Computed values

Q: What does DFT (r2SCAN) give for Cu5Rh (space group No. 65)?
A: The density of states within about 0.2 eV of the Fermi energy is 0.437 states/eV per atom.